DFT results

cubic Ca2 H1 N1 [Fd3̄m], point defect V_{Ca}⁰, supercell of 32 atoms by DFT (r2SCAN) → net magnetic moment of the simulation cell (spin only) 2 μ_B, largest single-site spin moment (m_max) 0.575 μ_B
monoclinic Ba2 In2 O5 [C2/m], (001) surface plane, 17.8 Å thick layer by HISS → conduction band minimum below the vacuum level 3.0 eV